DFT results

At the hybrid DFT (HSE06) level, orthorhombic SrAuZn (Pnma, #62) shows an E_form of -0.55 eV/atom.
According to HISS, the (0 0 1) surface plane of orthorhombic Co3Si (Cmcm, #63) (film 7.3 angstroms in thickness) has a computed bandgap of 0.00 eV. In the lab, bulk Co3Si (phase not stated) shows a band gap of 0 eV (metallic, no gap).
At the OFR2 level, BaRh2Sb (R-3m) shows a near-Fermi-level density of states (DOS, window half-width ≈ 0.2 eV) of 0.434 states/eV per atom and an average Fermi velocity of 4.038 10⁵ m/s.
According to DFT (r2SCAN), trigonal TiTaNbMo6 (P312, #149) has a near-Fermi-level density of states (DOS, window half-width ≈ 0.4 eV) of 0.679 states/eV per atom and a mixing enthalpy with respect to P-31m TiTa2Mo6 and P-31m TiNb2Mo6 of 0.284 meV per atom.
At the MS-PBEl level, the (0 1 0) surface plane of orthorhombic TiWB2 (Pmc21, #26) (film 13.4 angstroms in thickness) (remark: doubtful: it includes the strain energy of another functional's geometry) shows a surface energy of 4.07 J/m².
According to hybrid DFT (HSE06), In substituting for Sn in PtPd9Sn2 (P4/mmm) (1 in 4) (remark: doubtful: it includes the strain energy of another functional's geometry) has a substitution energy of 0.08 eV.
At the PBE0@PBE level, the (11-20) surface of Ba2TlPCl2 (P-6m2) (4.4 Å film) shows a computed minimum direct band gap of 1.833 eV.
At the N12 level, the (1 1 0) surface plane of cubic V2MoMn (F-43m, #216) (film 4.2 angstroms in thickness) shows a computed bandgap of 0.00 eV.
At the r2SCAN+D3(BJ) level, Al on the In site (Al_In) (site 5 of 5) in trigonal In5Ga3TeSe7 (P3m1, #156) (1 of 15 replaced) shows a unit-cell edge length a of 3.941 Å, a unit cell dimension c of 33.54 Å, a mean dopant–neighbour distance over the 4 closest atoms of 2.490 Å and a lattice volume change on a per-atom basis of -0.718 %.
At the DFT (PBEsol) level, tetragonal Ni4Mn3Fe (I4/mmm, #139) shows a near-Fermi-level density of states (DOS, window half-width ≈ 0.4 eV) of 1.031 states/eV per atom, a degree of spin polarisation around E_F of -28.56 %, a maximum atom-resolved spin moment of 3.333 μ_B, a MAE (positive for easy axis) of 0.010 meV per atom, a magneto-crystalline anisotropy energy (MAE) per volume (positive values favour an easy axis) of 0.136 MJ/m³ and an atomic orbital magnetic moment (most magnetic element) of 0.010 μ_B.
According to DFT (PBEsol), the (1 1 0) surface plane of tetragonal VRuCoGa (P4mm, #99) (film 8.4 angstroms in thickness) has a surface energy of 1.96 J/m².
At the DFT (r2SCAN) level, the (1 0 0) surface plane of monoclinic Ti2IrO5 (C2/m, #12) (film 9.6 angstroms in thickness) (remark: doubtful) shows a degree of spin polarisation around E_F of 27.17 %.
According to DFT (PBEsol), the (0 0 1) surface plane of rock salt yttrium antimonide (Fm-3m, #225) (film 9.2 angstroms in thickness) has an E_vac − E_F of 3.99 eV.
According to vdW-DF3-opt1, S substituting for N in Mo3Pd2N (P4132) (1 in 4) has a near-Fermi-level density of states (DOS, window half-width ≈ 0.4 eV) of 0.584 states/eV per atom.
According to DFT (r2SCAN), hexagonal Ta2V3Sn (P63/mmc, #194) has a near-Fermi-level density of states (DOS, window half-width ≈ 0.4 eV) of 1.090 states/eV per atom.
According to DFT (PBEsol), the (10-11) surface of 4H-Ge (P63/mmc) (10.9 Å film, hydrogen-capped) has an ionization energy of 4.39 eV.